DFT results

crystal & symmetry & system & method & remark & result \\
\hline
BaCaMnCoO5 & I4/mmm & - & PBEsol & - & near-Fermi-level density of states (DOS, window half-width ≈ 0.4 eV) 0.457 states/eV per atom; spin polarisation of the electronic states near the Fermi level -34.65 %; largest local spin magnetic moment μ$_{spin}$ 2.998 μB \\
(101)-oriented Ru$_{3}$WSi$_{2}$ surface & P4/mmm, No. 123 & 11.0 Å slab & PBEsol & - & near-Fermi-level density of states (DOS, window half-width ≈ 0.2 eV) 0.597 states/eV per atom \\
MoTaN & Cm, No. 8 & - & r2SCAN & - & calculated energy gap 0.00 eV \\
β-ZrSi & - & substitutional Au on the Si site, site fraction 1/12 & vdW-DF3-opt1 & - & near-Fermi-level density of states (DOS, window half-width ≈ 0.4 eV) 0.418 states/eV per atom \\
Cu$_{2}$AgPS$_{4}$ & I-42m, No. 121 & substitutional Hg on the Cu site, site fraction 1/8 & r²SCAN+rVV10 & - & calculated maximum bandgap in the neighbourhood of the Fermi energy 1.167 eV; calculated ε(lowest unoccupied) − ε(highest occupied) 0.000 eV \\
(11-20)-oriented Mo$_{2}$VC$_{2}$ surface & R-3m, No. 166 & 8.9 Å slab & r²SCAN+SOC & - & calculated energy gap 0.00 eV \\
(11-20)-oriented SnSrS$_{3}$ surface & R-3, No. 148 & 13.6 Å slab & HSE06 & - & calculated energy gap 2.28 eV \\
Zr$_{3}$HfSTe$_{7}$ & P3m1, No. 156 & - & HSE06+D3(BJ) & - & near-Fermi-level density of states (DOS, window half-width ≈ 0.4 eV) 0.145 states/eV per atom \\
Co$_{6}$V$_{7}$ & R-3m, No. 166 & - & r²SCAN+rVV10 & - & E$_{f}$ -0.10 eV per atom \\
stannite-type SnZnCu$_{2}$Se$_{4}$ & - & substitutional Mo on the Sn site, site fraction 1/5 & r2SCAN & - & total spin moment m$_{s}$ of the cell 2 μB; largest local spin magnetic moment μ$_{spin}$ 1.484 μB \\
ZnCd$_{4}$O$_{5}$ & R3m, No. 160 & substitutional Cu on the Zn site, site fraction 1/4 & vdW-DF-cx & - & total spin moment m$_{s}$ of the cell 1.094 μB; largest local spin magnetic moment μ$_{spin}$ 0.549 μB \\
Au$_{4}$Si & C222$_{1}$, No. 20 & substitutional Ge on the Si site, site fraction 1/6 & HSE06 & - & near-Fermi-level density of states (DOS, window half-width ≈ 0.4 eV) 0.112 states/eV per atom \\
(111)-oriented Ir$_{6}$Sc$_{2}$B surface & Fm-3m, No. 225 & 13.8 Å slab & OFR2 & doubtful: it includes the strain energy of another functional's geometry & surface energy γ 2.59 J m-2 \\
(100)-oriented Bi$_{3}$Sb$_{2}$Te$_{2}$ surface & C2/m, No. 12 & 14.4 Å slab & LDA & - & calculated energy gap 0.00 eV \\
Ga3N2As & P3m1 & - & r2SCAN & - & a-axis lattice constant 3.438 Å; cell length c 17.19 Å \\
Ti$_{2}$MgC & P6$_{3}$/mmc, No. 194 & - & r2SCAN & - & near-Fermi-level density of states (DOS, window half-width ≈ 0.4 eV) 0.697 states/eV per atom \\
LiNi2Si & Fm-3m & (110) surface, 7.7 Å film & mBEEF & - & near-Fermi-level density of states (DOS, window half-width ≈ 0.2 eV) 0.426 states/eV per atom \\
Ga$_{4}$Co$_{5}$Mg & P4/mmm, No. 123 & - & MACE-MPA-0 (machine-learned potential) & - & incompressibility 153 GPa \\
Ni$_{3}$Mo & P6$_{3}$/mmc, No. 194 & substitutional Co on the Mo site, site fraction 1/6 & HSE06 & - & ΔE$_{sub}$ -1.09 eV \\
Al$_{3}$PtTa$_{2}$ & R-3m, No. 166 & neutral Pt antisite on the Ta site, supercell of 24 atoms & r2SCAN & - & avg. 1NN radial relaxation around the defect (+ outward, − inward) 0.012 Å; maximum host-atom displacement Δr$_{max}$ 0.066 Å \\
(10-10)-oriented wurtzite MnSe surface & - & 7.2 Å slab & SCAN+rVV10 & not the ground state & net magnetic moment μ 2.50 Bohr magnetons per atom \\
NbTa$_{2}$TiC$_{3}$ & R3m, No. 160 & neutral Ta antisite on the Nb site, supercell of 28 atoms & r2SCAN & - & avg. 1NN radial relaxation around the defect (+ outward, − inward) -0.009 Å; maximum host-atom displacement Δr$_{max}$ 0.014 Å \\
α-TeO2 & P41212 & (100) surface, 7.3 Å film & r2SCAN & - & ionisation energy 6.02 eV \\
LaNi2SnP & - & (100) film, about 11 Å thick (on the ordered crystal's own axes), with Y for the outermost La & PBEsol & - & average nearest-neighbor distance 2.468 Å; vertical distance between the top and bottom atoms 8.941 Å; distance from a substituted site to the nearest host atom in the film 2.800 Å \\
(11-20)-oriented Al$_{4}$CuAg$_{2}$Ir surface & P3m1, No. 156 & 10.5 Å slab & PBEsol & doubtful: the cells may differ in a second way, such as a distortion that only some of them made, so their differences needn't come from the stated change & near-Fermi-level density of states (DOS, window half-width ≈ 0.2 eV) 0.355 states/eV per atom \\
(101)-oriented FeV$_{4}$Ge$_{3}$ surface & I4/mcm, No. 140 & 8.5 Å slab & r2SCAN & doubtful & net magnetic moment μ 0.35 Bohr magnetons per atom \\
Co$_{3}$Rh & P4/mmm, No. 123 & - & MACE-MPA-0 (machine-learned potential) & - & V/N 11.9 A^3/atom \\
PbO & P212121 & (100) surface, 7.9 Å film & GAM & - & ionisation energy 4.42 eV \\
Pt$_{2}$Y$_{3}$La$_{2}$ & P-1, No. 2 & - & OFR2 & - & V/N 27.6 A^3/atom \\
AuCuB$_{2}$S$_{4}$ & P1, No. 1 & - & mBJ & doubtful & electron effective mass 0.93 m₀ \\
TaBa$_{3}$NaO$_{6}$ & R-3c, No. 167 & substitutional Hf on the Ta site, site fraction 1/4 & r2SCAN & doubtful & ΔE$_{sub}$ 1.65 eV \\
Ga$_{8}$Sr$_{3}$ & C2/m, No. 12 & - & r2SCAN & - & near-Fermi-level density of states (DOS, window half-width ≈ 0.4 eV) 0.343 states/eV per atom \\